Calculated properties

Within LDA on r2SCAN+rVV10 geometries, a free-standing (001) film of 6 cation layers cut from brookite (Pbca) TiO2 (indexed on a 9.2 × 5.4 × 5.1 Å cell, at +2% biaxial strain, bare) (remark: not checked against measurements; these methods wrongly put other TiO2 phases below rutile) is found to have an energy relative to the bulk rutile (P42/mnm) phase without strain of 342.1 meV per cation and an energy of the equally strained crystal that it was cut from relative to the bulk rutile (P42/mnm) phase without strain of 13.1 meV per cation.